First-principles data

When electrons in Dy2O3 (space group P-3m1) is calculated with r2SCAN+SOC, the Seebeck coefficient at 900 K (doping 1e+18 per cm³) is -694 μV/K, the Seebeck coefficient at 900 K (doping 1e+19 per cm³) is -496 μV/K, the Seebeck coefficient at 900 K (doping 1e+20 per cm³) is -304 μV/K and the Seebeck coefficient at 900 K (doping 1e+21 per cm³) is -153 μV/K.
When CB electrons in BaAu₂S₄O₁₆ (space group C2/m) is calculated with HSE06+SOC (remark: The electrons are so heavy that they may hop rather than move in bands, which the calculation assumes), the Seebeck coefficient at 900 K (doping 1e+18 per cm³) is -814 μV/K, the Seebeck coefficient at 900 K (doping 1e+19 per cm³) is -615 μV/K, the Seebeck coefficient at 900 K (doping 1e+20 per cm³) is -417 μV/K and the Seebeck coefficient at 900 K (doping 1e+21 per cm³) is -217 μV/K.